MnP-type platinum monosilicide, -1% biaxial strain in the (001) plane | PBEsol (remark: without LO-TO splitting) | top optical phonon 408 cm⁻¹
purple gold (AuAl2) | r2SCAN (remark: without LO-TO splitting) | top optical phonon 264 cm⁻¹
Ba2SnZrO6 [P4/mmm, no. 123] | SevenNet-0 (machine-learned potential) (remark: without LO-TO splitting) | top optical phonon 669 cm⁻¹
Ge3N2 [R-3m, no. 166] | PET-MAD-S 1.6 (machine-learned potential) (remark: without LO-TO splitting) | top optical phonon 551 cm⁻¹